DFT results

- rhombohedral Y₂Ru₃Al [R3̄m]: r2SCAN CIELAB lightness L* 81, CIELAB a* (+ red, − green) 0.00, b* 2, CIELAB chroma C* 2
- hexagonal LaRh₃Zn₂ [P6/mmm]: r2SCAN CIELAB lightness L* 81, CIELAB a* (+ red, − green) -1, b* 10, CIELAB chroma C* 10
- tetragonal HfTaCu₂Si₄ [P4mm]: r2SCAN CIELAB lightness L* 79, CIELAB a* (+ red, − green) 3, b* 4, CIELAB chroma C* 5
- hexagonal Zr₆In₂Al [P6̄2m]: r2SCAN CIELAB lightness L* 73, CIELAB a* (+ red, − green) 10, b* 1, CIELAB chroma C* 10
- orthorhombic MoPt₂ [Immm]: r2SCAN CIELAB lightness L* 83, CIELAB a* (+ red, − green) 1, b* -3, CIELAB chroma C* 3
- zinc-blende CrN: r2SCAN CIELAB lightness L* 78, CIELAB a* (+ red, − green) 1, b* -5, CIELAB chroma C* 6
- PaFeSi [Cmcm]: r2SCAN CIELAB lightness L* 78, CIELAB a* (+ red, − green) 0.00, b* 0.00, CIELAB chroma C* 0.00
- tetragonal La₂ScPt₄Ge₃ [P4̄m2]: r2SCAN CIELAB lightness L* 70, CIELAB a* (+ red, − green) 3, b* -3, CIELAB chroma C* 4
- YMgSi3 [Cmcm]: r2SCAN CIELAB lightness L* 80, CIELAB a* (+ red, − green) 2, b* 8, CIELAB chroma C* 8
- YbHgF4 [P4/mmm]: r2SCAN CIELAB lightness L* 21, CIELAB a* (+ red, − green) 8, b* -5, CIELAB chroma C* 9
- monoclinic Sr₃In₄Ge₂ [C2/m]: r2SCAN CIELAB lightness L* 80, CIELAB a* (+ red, − green) 0.00, b* -3, CIELAB chroma C* 3
- tetragonal La₄Zn₃Bi₈ [I4̄2m]: r2SCAN+rVV10 CIELAB lightness L* 77, CIELAB a* (+ red, − green) 2, b* -1, CIELAB chroma C* 2
- Mo10Si5P [I422]: r2SCAN CIELAB lightness L* 78, CIELAB a* (+ red, − green) 1, b* -2, CIELAB chroma C* 3
- cubic LaCr₃Ti₄O₁₂ [Im3̄]: r2SCAN+U CIELAB lightness L* 51, CIELAB a* (+ red, − green) -1, b* 9, CIELAB chroma C* 9
- tetragonal Sc₅Mg₂NiPd₂ [P4/mbm]: r2SCAN CIELAB lightness L* 79, CIELAB a* (+ red, − green) 1, b* 6, CIELAB chroma C* 6
- hexagonal Hf₃Zr₃ZnBi₂ [P6̄2m]: r2SCAN CIELAB lightness L* 76, CIELAB a* (+ red, − green) -3, b* 4, CIELAB chroma C* 5
- monoclinic Sc₃HfTi₂N₆ [C2/m]: r2SCAN CIELAB lightness L* 50, CIELAB a* (+ red, − green) 21, b* 1, CIELAB chroma C* 21
- trigonal InTiS₂ [P3m1]: r2SCAN+rVV10 CIELAB lightness L* 76, CIELAB a* (+ red, − green) -1, b* 7, CIELAB chroma C* 7
- trigonal Fe₅Ge [P3̄m1]: r2SCAN CIELAB lightness L* 77, CIELAB a* (+ red, − green) 4, b* 5, CIELAB chroma C* 6
- tetragonal ErFe₄Al₈ [I4/mmm]: r2SCAN CIELAB lightness L* 75, CIELAB a* (+ red, − green) 4, b* 0.00, CIELAB chroma C* 4
- SrPd2SnSi [P4/nmm]: r2SCAN CIELAB lightness L* 85, CIELAB a* (+ red, − green) -3, b* 17, CIELAB chroma C* 17
- tetragonal NiCu₂Au₄ [I4/mmm]: r2SCAN CIELAB lightness L* 83, CIELAB a* (+ red, − green) -2, b* 4, CIELAB chroma C* 5
- tetragonal Mg₃AgGa₂ [P4/mmm]: r2SCAN CIELAB lightness L* 90, CIELAB a* (+ red, − green) 6, b* 4, CIELAB chroma C* 7
- monoclinic Sr₂Ir₂In₃ [C2/m]: r2SCAN CIELAB lightness L* 73, CIELAB a* (+ red, − green) 5, b* 0.00, CIELAB chroma C* 5
- MgCu2-type YPt₂: r2SCAN CIELAB lightness L* 84, CIELAB a* (+ red, − green) -4, b* 1, CIELAB chroma C* 5
- Li6HgSn [R-3m]: r2SCAN CIELAB lightness L* 83, CIELAB a* (+ red, − green) -7, b* 40, CIELAB chroma C* 41
- rhombohedral Sc₄MgRh₂Pd [R3̄m]: r2SCAN CIELAB lightness L* 70, CIELAB a* (+ red, − green) 2, b* 9, CIELAB chroma C* 9
- tetragonal ScNi₂Au [P4/mmm]: r2SCAN CIELAB lightness L* 83, CIELAB a* (+ red, − green) 0.00, b* 2, CIELAB chroma C* 2
- tetragonal SrBiMn₂O₆ [I4mm]: r2SCAN+U CIELAB lightness L* 43, CIELAB a* (+ red, − green) 18, b* 5, CIELAB chroma C* 19
- tetragonal NbPd₁₂Ga₃ [P4/mmm]: r2SCAN CIELAB lightness L* 84, CIELAB a* (+ red, − green) -1, b* 4, CIELAB chroma C* 4
- ScRuGa2 [P21/m]: r2SCAN CIELAB lightness L* 77, CIELAB a* (+ red, − green) 1, b* 3, CIELAB chroma C* 3
- tetragonal LaBi₃ [I4/mmm]: r2SCAN+rVV10 CIELAB lightness L* 82, CIELAB a* (+ red, − green) 3, b* 2, CIELAB chroma C* 4